First-principles data

P substituting for Al at the Σ5 (210)[001] symmetric tilt grain boundary in CsCl-type RuAl, one solute atom per 1.19 nm²; PBEsol (remark: not checked against measurements); segregation energy from a substitutional site in bulk RuAl (negative if bound) (most stable site): -0.75 eV
Ta in place of Al at the RuAl(110) / TiN(111) (Ti-terminated) coincidence interface, substituting on the most compressed Al site, one solute atom per 1.64 nm², matched at 13:21 surface cells, rotated by 11.3°, TiN strained by 1.7% and -1.2%; r2SCAN (remark: not checked against measurements; an idealized interface, with no sites tried inside the TiN); segregation energy from a substitutional site in bulk RuAl (negative if bound): 0.33 eV